DFT results

With DFT-PBEsol, we obtain for the (10-10) surface of HfN (P6_3/mmc, hexagonal) (10.8 Å thick) a density of states within about 0.2 eV of the Fermi energy of 0.375 states/eV per atom.
Calculations on Cu8Co (I4/mmm, tetragonal) with DFT-PBEsol yield a density of states within about 0.2 eV of the Fermi energy of 0.712 states/eV per atom, a spin polarization near E_F of -55.00 % and a maximum spin magnetic moment on a single atom of 1.137 μB.
With DFT-PBEsol, we obtain for the (1 0 0) surface of tetragonal Al3PdCe (10.6 Å thick) a density of states within about 0.2 eV of the Fermi energy of 2.126 states/eV per atom.
With HISS, we obtain for the (1 0 1) surface of Al5Ni2RuTi2 (P4/mmm, tetragonal) (5.7 Å thick) a density of states within about 0.2 eV of the Fermi energy of 0.368 states/eV per atom.
With r2SCAN+SOC, we obtain for MoZrHf (I4mm, tetragonal) a density of states within about 0.2 eV of the Fermi energy of 1.399 states/eV per atom and an average Fermi velocity of 3.156 10⁵ m/s.
Calculations on the (1 1 0) surface of BiAu2Mg (P4/mmm, tetragonal) (12.1 Å thick) with HSE12s (remark: doubtful) yield a density of states within about 0.2 eV of the Fermi energy of 0.261 states/eV per atom.
With GAM, we obtain for Ga4Sr3 (Immm, orthorhombic) a density of states within about 0.2 eV of the Fermi energy of 0.744 states/eV per atom.
Calculations on the (110) surface of TiPdZn2 (F-43m) (4.3 Å film) with r2SCAN+SOC (remark: doubtful) yield a density of states within about 0.2 eV of the Fermi energy of 0.844 states/eV per atom.
With DFT-HSE06, we obtain for the (10-10) surface of BaPdAg2In4 (R-3m) (5.4 Å film) a density of states within about 0.2 eV of the Fermi energy of 0.371 states/eV per atom.
Calculations on the (1 0 0) surface of BiSc3Te2 (I4/mmm, tetragonal) (8.3 Å thick) with DFT-PBEsol yield a density of states within about 0.2 eV of the Fermi energy of 0.742 states/eV per atom.
Calculations on Ga2AuPt2 (P4/mbm, tetragonal) with r2SCAN+D3(BJ)-ATM yield a density of states within about 0.2 eV of the Fermi energy of 0.230 states/eV per atom.
With DFT (LDA), we obtain for the (110) surface of TaFe (Pm-3m) (8.6 Å film) a density of states within about 0.2 eV of the Fermi energy of 0.874 states/eV per atom, a spin polarization near E_F of 23.35 %, a maximum spin magnetic moment on a single atom of 0.489 μB, a magnetocrystalline anisotropy energy E_MCA (positive favors an easy axis) of 0.017 meV per atom, a MAE per unit area of the film (positive for easy axis) of 0.171 mJ/m² and an orbital moment of the most magnetic element of 0.010 μB.